Formula  Space group  System  Method  Remark  Result
In2GaPSb2  P3m1  -  PBE0-1/3+SOC  -  calculated band gap 0.92 eV
WCo  Pmma  +1.5% biaxial strain in the (001) plane  LDA+SOC  -  density of states within about 0.2 eV of the Fermi level 0.869 states/eV per atom; mean Fermi velocity 3.555 10⁵ m/s; energy relative to the unstrained cell 10.15 meV/atom; mean in-plane stress, positive in tension 8.417 GPa
TaTiW2  P2/m  -  HSE06 hybrid DFT  -  density of states within about 0.2 eV of the Fermi level 0.771 states/eV per atom; mean Fermi velocity 4.879 10⁵ m/s
YGaF6  Fm-3m  +2% biaxial strain in the (001) plane, other dimensions held  r2SCAN meta-GGA  without LO-TO splitting  highest zone-center phonon frequency 616 cm-1
Pb5Se4Te  R-3m  -  DFT (PBEsol)  -  volume 29.3 Å³/atom
Re2MoS5Se  Cm  -  HSE06+D3(BJ)  -  volume 17.1 Å³/atom
alpha-GeTe  R3m  +3% uniaxial strain along [11-20]  r2SCAN meta-GGA  -  lowest optical phonon at the zone centre (negative if imaginary) 82.65 cm⁻¹
Ta3Pd2  I4/mmm  +1% biaxial strain in the (001) plane  r2SCAN meta-GGA  -  volume 16.8 Å³/atom